[harmonic transition-state theory on RPBE//rev-vdW-DF2] SiF2CH3* dissociation into SiFCH3* and F* on the Si-terminated C49-TiSi2(021) surface (a < c < b): log10 of the forward rate constant in s⁻¹ (200 °C) = 3.9, log10 of the forward rate constant in s⁻¹ (300 °C) = 5.4, log10 of the forward rate constant in s⁻¹ (400 °C) = 6.4, log10 of the backward rate constant in s⁻¹ (300 °C, per site at unit coverages) = 7.3
[harmonic transition-state theory on r2SCAN+rVV10//rev-vdW-DF2] conversion of the adsorbates Al(CH3CH(CH2)CH3)3Cl and Rh(PF3)2 into the adsorbates Al(CH3CH(CH2)CH3)2Cl and Rh(CH3CH(CH2)CH3)(PF3)2 on RhAl(110) terminated by a mixed Al–Rh layer (remark: the same calculation in rev-vdW-DF2 missed its lab check on barriers): log10 of the forward rate constant in s⁻¹ (200 °C, per site at unit coverages) = -0.6, log10 of the forward rate constant in s⁻¹ (300 °C, per site at unit coverages) = 1.7, log10 of the forward rate constant in s⁻¹ (400 °C, per site at unit coverages) = 3.4
[harmonic transition-state theory on r2SCAN+rVV10//rev-vdW-DF2] reaction Al(EtCp)(CH3)* → Al(EtCp)* + CH3* on Al/Ir-terminated IrAl(110) (remark: the same calculation in rev-vdW-DF2 missed its lab check on barriers; close to its periodic image, so may depend on the cell's size; a lower path, on which other bonds change too, may exist; a much lower path may exist): log10 of the forward rate constant in s⁻¹ (200 °C) = -7.0, log10 of the forward rate constant in s⁻¹ (300 °C) = -3.8, log10 of the forward rate constant in s⁻¹ (400 °C) = -1.5, log10 of the backward rate constant in s⁻¹ (300 °C, per site at unit coverages) = -0.6
[harmonic transition-state theory on r2SCAN+rVV10//rev-vdW-DF2] reaction Al(CH3)2Cl* → Al(CH3)Cl* + CH3* on Al/Co-terminated CoAl(110) precovered with 1.9 (EtCp) per nm², 1.6 nm² cell (remark: the same calculation in rev-vdW-DF2 missed its lab check on clean surfaces' barriers; the program warned about an electronic state; it may split as it lands; the slab's lower magnetic state isn't used; may be too fast, as any rise to the separated fragments isn't counted): log10 of the forward rate constant in s⁻¹ (200 °C) = 8.9, log10 of the forward rate constant in s⁻¹ (300 °C) = 9.4, log10 of the forward rate constant in s⁻¹ (400 °C) = 9.7
[harmonic transition-state theory on r2SCAN+rVV10//rev-vdW-DF2] dissociation of Ta(NH2)F4* into Ta(NH)F4* and H* on N-terminated ε-TaN(10-11) (remark: the same calculation in rev-vdW-DF2 missed its lab check on barriers): log10 of the forward rate constant in s⁻¹ (200 °C) = -0.8, log10 of the forward rate constant in s⁻¹ (300 °C) = 1.5, log10 of the forward rate constant in s⁻¹ (400 °C) = 3.2, log10 of the backward rate constant in s⁻¹ (300 °C, per site at unit coverages) = -7.9
[harmonic transition-state theory on rev-vdW-DF2] bond scission of adsorbed SiCH3 that gives CH3* and Si* on nickel (111) (remark: this method missed its lab check on barriers): log10 of the forward rate constant in s⁻¹ (200 °C) = -1.4, log10 of the forward rate constant in s⁻¹ (300 °C) = 1.1, log10 of the forward rate constant in s⁻¹ (400 °C) = 2.8, log10 of the backward rate constant in s⁻¹ (300 °C, per site at unit coverages) = 6.8
[harmonic transition-state theory on RPBE//rev-vdW-DF2] dissociation of adsorbed CO2 into adsorbed CO and O on the Al/Ni-terminated NiAl(110) surface (remark: the reactant is unbound in this method, so this means little): log10 of the forward rate constant in s⁻¹ (200 °C) = 7.5, log10 of the forward rate constant in s⁻¹ (300 °C) = 8.6, log10 of the forward rate constant in s⁻¹ (400 °C) = 9.3
[harmonic transition-state theory on RPBE//rev-vdW-DF2] bond scission of adsorbed CH2NC that gives CHNC* and H* on ruthenium (0001): log10 of the forward rate constant in s⁻¹ (200 °C) = 7.2, log10 of the forward rate constant in s⁻¹ (300 °C) = 8.1, log10 of the forward rate constant in s⁻¹ (400 °C) = 8.8, log10 of the backward rate constant in s⁻¹ (300 °C, per site at unit coverages) = 8.4
[harmonic transition-state theory on r2SCAN+rVV10//rev-vdW-DF2] TiNCl3(a) → TiCl3(a) + N(a) step on the TiN(100) slab with a terminating layer of N and Ti atoms (remark: the same calculation in rev-vdW-DF2 missed its lab check on barriers): log10 of the forward rate constant in s⁻¹ (200 °C) = -16.1, log10 of the forward rate constant in s⁻¹ (300 °C) = -11.0, log10 of the forward rate constant in s⁻¹ (400 °C) = -7.4, log10 of the backward rate constant in s⁻¹ (300 °C, per site at unit coverages) = 11.4
[harmonic transition-state theory on rev-vdW-DF2] reaction Cu(P(CH3)3)(acac)* + O* → Cu(CH3C(O)CHC(CH2)O)(P(CH3)3)* + OH* on Cu(111), acac: acetylacetonate (remark: this method missed its lab check on barriers): log10 of the forward rate constant in s⁻¹ (200 °C, per site at unit coverages) = 8.8, log10 of the forward rate constant in s⁻¹ (300 °C, per site at unit coverages) = 9.3, log10 of the forward rate constant in s⁻¹ (400 °C, per site at unit coverages) = 9.7, log10 of the backward rate constant in s⁻¹ (300 °C, per site at unit coverages) = 7.6
[harmonic transition-state theory on RPBE//rev-vdW-DF2] the reaction Mo(CH2CHCH2)Cp(CO)2* → MoCp(CO)2* + CH2CHCH2* on Mo(110) precovered with 1.7 CH2CHCH2 per nm², 1.75 nm² cell (remark: an adsorbed state may be short-lived; may be too fast, as any rise to the separated fragments isn't counted): log10 of the forward rate constant in s⁻¹ (200 °C) = 13.0, log10 of the forward rate constant in s⁻¹ (300 °C) = 13.1, log10 of the forward rate constant in s⁻¹ (400 °C) = 13.1
[harmonic transition-state theory on r2SCAN+rVV10//rev-vdW-DF2] bond scission in Mo(NH)Br4* to give MoBr4* and NH* on a β-Mo2N(001) slab terminated by Mo and N atoms (remark: the same calculation in rev-vdW-DF2 missed its lab check on barriers; further bonds break past the saddle): log10 of the forward rate constant in s⁻¹ (200 °C) = 3.2, log10 of the forward rate constant in s⁻¹ (300 °C) = 5.1, log10 of the forward rate constant in s⁻¹ (400 °C) = 6.4
[harmonic transition-state theory on RPBE//rev-vdW-DF2] the reaction HCl* → Cl* + H* on Si-terminated tetragonal WSi2(112): log10 of the forward rate constant in s⁻¹ (200 °C) = 9.5, log10 of the forward rate constant in s⁻¹ (300 °C) = 9.9, log10 of the forward rate constant in s⁻¹ (400 °C) = 10.1, log10 of the backward rate constant in s⁻¹ (300 °C, per site at unit coverages) = -4.8, log10 of the reaction probability per collision from the gas (300 °C) = -4.5
[harmonic transition-state theory on RPBE//rev-vdW-DF2] reaction TaCp(CO)2* → TaCp(CO)* + CO* on Si-terminated TaSi2(10-12) (remark: the surface itself rearranges; the barrier may be too low, as DFT didn't follow the whole path): log10 of the forward rate constant in s⁻¹ (200 °C) = 9.5, log10 of the forward rate constant in s⁻¹ (300 °C) = 10.2, log10 of the forward rate constant in s⁻¹ (400 °C) = 10.7, log10 of the backward rate constant in s⁻¹ (300 °C, per site at unit coverages) = 7.1
[harmonic transition-state theory on optB88-vdW//rev-vdW-DF2] reaction Rh(C2H4)2(Cp)* + O* → Rh(C2H4)2* + cyclo[CH(O)CHCHCHCH]* on Rh(111) (remark: the same calculation in rev-vdW-DF2 missed its lab check on barriers; the barrier may be too low, as DFT didn't follow the whole path; a lower minimum lies just before the saddle; only an estimate, as no saddle converged): log10 of the forward rate constant in s⁻¹ (200 °C, per site at unit coverages) = 6.4, log10 of the forward rate constant in s⁻¹ (300 °C, per site at unit coverages) = 7.6, log10 of the forward rate constant in s⁻¹ (400 °C, per site at unit coverages) = 8.4
[harmonic transition-state theory on RPBE//rev-vdW-DF2] the reaction Al(hfac)(CH3)2* → Al(CH3)2* + hfac* on Al-terminated θ-CuAl2(001), hfac: hexafluoroacetylacetonate: log10 of the forward rate constant in s⁻¹ (200 °C) = 4.5, log10 of the forward rate constant in s⁻¹ (300 °C) = 6.0, log10 of the forward rate constant in s⁻¹ (400 °C) = 7.1, log10 of the reaction probability per collision from the gas (300 °C) = -9.1